First-principles data

TaNb3Ir8 (P1) was studied in OFR2 (remark: doubtful: it includes the strain energy of another functional's geometry), where its formation energy referenced to the C2/m phases of TaIr2 and NbIr2 equals 0.119 meV/atom.